W0.5Nb0.5 [Im-3m, cubic], randomly substituted solid solution; r2SCAN; formation energy per atom -0.04 eV atom⁻¹
SrHf0.75Sn0.25O3 [I4/mcm, tetragonal], randomly substituted solid solution; r2SCAN (remark: The cell didn't keep the structure that is given, since the atoms of one kind of site moved 0.32 Å together, so its values are those of a distorted form); formation energy per atom -3.36 eV atom⁻¹
BiSb3Te6 [P21/m, monoclinic]; r²SCAN+rVV10; formation energy per atom -0.13 eV atom⁻¹
Co2Mn0.25Zr0.75Sn [Fm-3m, cubic], randomly substituted solid solution; r2SCAN; formation energy per atom -0.30 eV atom⁻¹
CdSeS (S content 74.3%) [F-43m, cubic], randomly substituted solid solution; r²SCAN+rVV10; formation energy per atom -0.77 eV atom⁻¹
Ni2SeTaTe [Pnma, orthorhombic]; r²SCAN+rVV10; formation energy per atom -0.51 eV atom⁻¹
BP0.238As0.762O4 [I-4, tetragonal], randomly substituted solid solution; r2SCAN; formation energy per atom -1.98 eV atom⁻¹
GaPAs (As content 74.5%) [F-43m, cubic], randomly substituted solid solution; r2SCAN; formation energy per atom -0.47 eV atom⁻¹
In0.9Sc0.1TaO4 [P2/c, monoclinic], randomly substituted solid solution; r2SCAN; formation energy per atom -2.72 eV atom⁻¹
S4SbSc5 [Immm, orthorhombic]; r2SCAN; formation energy per atom -1.84 eV atom⁻¹
lead mercury chloride (PbHg2Cl6) [P-1, triclinic]; r²SCAN+rVV10; formation energy per atom -1.00 eV atom⁻¹
FeNiMnAl [I4/mmm], random alloy; r2SCAN; formation energy per atom -0.29 eV atom⁻¹
yttrium nitride (Y4N3) [R-3m, rhombohedral]; r²SCAN+rVV10; formation energy per atom -1.72 eV atom⁻¹
GdNi0.25Fe0.75O3 [Pnma], random alloy; r²SCAN+U; formation energy per atom -2.71 eV atom⁻¹
indium zirconium iodide (InZrI6) [C2, monoclinic]; r²SCAN+rVV10; formation energy per atom -0.86 eV atom⁻¹
lithium palladium chloride (Li2PdCl5) [Cmcm, orthorhombic]; r²SCAN+rVV10; formation energy per atom -1.37 eV atom⁻¹
Ca(Lu0.875Al0.125)2O4 [Pnma, orthorhombic], randomly substituted solid solution; r2SCAN; formation energy per atom -3.57 eV atom⁻¹
O13P4Sb2 [C2/c, monoclinic]; r²SCAN+rVV10; formation energy per atom -2.13 eV atom⁻¹
Cu2Se5Te2 [C2/m, monoclinic]; r²SCAN+rVV10; formation energy per atom -0.01 eV atom⁻¹
GdTi0.75Fe0.25O3 [Pnma], random alloy; r²SCAN+U; formation energy per atom -3.40 eV atom⁻¹
CaSrO (Ca content 10.8%) [Fm-3m, cubic], randomly substituted solid solution; r2SCAN; formation energy per atom -2.99 eV atom⁻¹
Ge0.25Ir0.75O2 [P42/mnm, tetragonal], randomly substituted solid solution; r2SCAN (remark: Its Ir was calculated without spin, though such an ion may have a moment. In our three tests the state with spin was the lower, so these values may be a wrong state's); formation energy per atom -1.14 eV atom⁻¹
chromium zirconium selenide (CrZr3Se8) [R-3m, rhombohedral]; r²SCAN+rVV10; formation energy per atom -1.29 eV atom⁻¹
Cs2SSb2Sc2 [I4/mmm, tetragonal]; r²SCAN+rVV10; formation energy per atom -1.26 eV atom⁻¹